{"compound": "delafossite AlCuO₂", "space_group": "R-3m", "system": "Cd dopant on an Al site (Cd_{Al}), 1 in every 7 substituted", "method": "PBEsol", "lattice parameter along the a axis [Å]": 2.927, "unit-cell parameter c [Å]": 16.92, "mean dopant-site bond length (CN = 6) [Å]": 2.210, "lattice volume change on a per-atom basis [%]": 5.336}